Computed values

ScSH in P-6m2; LDA; formation energy -1.66 eV per atom
Ti2GaSb3 in P-4m2; LAK; formation energy -0.28 eV per atom
Zr$_2$InN (zirconium indium nitride) in R-3m; r²SCAN; formation energy -1.19 eV per atom
CdGaPSe in R3m; WC (remark: doubtful: it includes the strain energy of another functional's geometry); formation energy -0.41 eV per atom
Cu$_2$InAlSeS$_3$ in P1; HSE06; formation energy -0.78 eV per atom
Y$_4$PSbBi$_2$ in P2/m; optB88-vdW (remark: doubtful: it includes the strain energy of another functional's geometry); formation energy -1.19 eV per atom
Ti3C2 in P-3m1; HSE06; formation energy -0.89 eV per atom
Mg$_2$InNbO$_6$ (magnesium indium niobium oxide) in R3; LDA; formation energy -2.83 eV per atom
Hf$_4$AlB$_2$Te in P-6m2; AM05; formation energy -0.55 eV per atom
Cu-Pt-Cd compound Cu$_3$PtCd$_8$ in Pm-3m; PET-OMAD-S (machine-learned potential); formation energy 0.05 eV per atom
Mn-In-Sn compound MnInSn in Pmmm; LDA (remark: doubtful: it includes the strain energy of another functional's geometry); formation energy 0.17 eV per atom
SrCaSb$_2$O$_4$Cl$_2$ in Amm2; HSE06; formation energy -2.12 eV per atom
CdSiN$_2$ in R-3m; AM05; formation energy 0.31 eV per atom
Ca$_3$GeS$_4$ in Pmm2; LDA; formation energy -1.85 eV per atom
ordered GaAs$_{0.8}$P$_{0.2}$ in Imm2; r²SCAN; formation energy -0.47 eV per atom
CuInSSe in I2$_1$2$_1$2$_1$; GGA-PBEsol; formation energy -0.46 eV per atom
BeCd4SSe4 in Imm2; SCAN+rVV10; formation energy -0.69 eV per atom
Sc$_2$YN$_3$ (scandium yttrium nitride) in Pmmn; GGA-PBEsol; formation energy -1.97 eV per atom
Y-Cu-Ir compound Y$_4$Cu$_3$Ir in Im-3m; GGA-PBEsol; formation energy -0.39 eV per atom
LiSrAs in P63/mmc; LDA; formation energy -1.16 eV per atom
L12 Ni3Pd in Pm-3m; SevenNet-0 (machine-learned potential); formation energy 0.07 eV per atom
In$_2$Ga$_5$N$_4$As$_3$ in Cm; optB86b-vdW (remark: doubtful: it includes the strain energy of another functional's geometry); formation energy -0.15 eV per atom
Al$_2$Tl$_2$TeSe$_3$ in P3m1; MACE-MPA-0 (machine-learned potential); formation energy -0.59 eV per atom
TiNbSnC (titanium niobium tin carbide) in P-3m1; PET-OMat-S (machine-learned potential); formation energy -0.61 eV per atom